DFT results

CoGaAl2 (Cmcm) by r²SCAN -> mean atomic volume 13.8 Å³/atom
monoclinic In3GaSeS3 (Pm), -1% biaxial strain in the (001) plane by PET-OMat-S (machine-learned potential) -> mean atomic volume 26.8 Å³/atom
monoclinic SnSi2Ge2 (Cm), at 0.5 GPa by PET-OMAD-S (machine-learned potential) -> mean atomic volume 23.4 Å³/atom
tetragonal BaPtIn5 (P4/mmm) by SG4 -> mean atomic volume 25.3 Å³/atom
rhombohedral Na3AuSe2 (R-3c) by PBEsol+D3(BJ) -> mean atomic volume 24.0 Å³/atom
tetragonal GaAsS4 (I-4), at 4.5 GPa by vdW-DF3-opt2 -> mean atomic volume 20.2 Å³/atom
trigonal LaPtI (P-3m1), +0.75% biaxial strain in the (0001) plane by HSE06+D3 -> mean atomic volume 32.9 Å³/atom
Ge2SiC (P-4m2), at 3 GPa by SOGGA11 -> mean atomic volume 15.8 Å³/atom